DFT results

Within RPBE, a Si dangling bond (backed by three Si, a centre of the Pb family) near the interface of SiO₂/Si₀.₇₅Ge₀.₂₅(110) interface with the Si₀.₇₅Ge₀.₂₅ strained to Si (0.7 Å into the Si0.75Ge0.25 from interface 2, total charge 0, reaction: Si-H → bare Si + H in a nearby bond) (remark: one path at one site in one model; the same calculation in HSE06 missed its lab check) is found to have a forward reaction barrier of 2.50 eV, an activation energy of the reverse reaction of 0.60 eV and a reaction energy (negative = exothermic) of 1.90 eV.
A Si dangling bond (backed by three Si, a model of the Pb1 centre) near the interface of SiO₂/Si(001) (model 3) (1.0 Å into the Si from interface 1, total charge 0, reaction: Si• + H2 → Si-H + H) was studied in HISS (remark: one path at one site in one model; the same calculation in HSE06 missed its lab check), where its forward reaction barrier equals 1.20 eV, its activation energy of the reverse reaction equals 0.16 eV and its reaction energy (negative = exothermic) equals 1.04 eV.
Within DFT (r2SCAN), a near-interface N dangling bond back-bonded to two Si for Si₃N₄ on polar GaN faces (2.7 Å into the amorphous Si3N4 from interface 1, the Ga face, (0001), of GaN against Si3N4, total charge 0, reaction: N• + H2 → N-H + H) (remark: one path at one site in one model; the released atom ends up bonded, not free; not checked against measurements) is found to have a forward reaction barrier of 0.33 eV, an activation energy of the reverse reaction of 1.80 eV and a reaction energy (negative = exothermic) of -1.47 eV.
Within RPBE, a threefold-coordinated Si with two C and one N neighbours and an unpaired dangling bond, near the nitrided SiO$_{2}$/4H-SiC(11-20) interface (0.6 Å into the 4H-SiC from interface 2, total charge 0, reaction: Si-H → bare Si + H in a nearby bond) (remark: one path at one site in one model; the bonds that change differ from those named; the same calculation in HSE06 missed its lab check) is found to have a forward reaction barrier of 2.96 eV, an activation energy of the reverse reaction of 0.41 eV and a reaction energy (negative = exothermic) of 2.54 eV.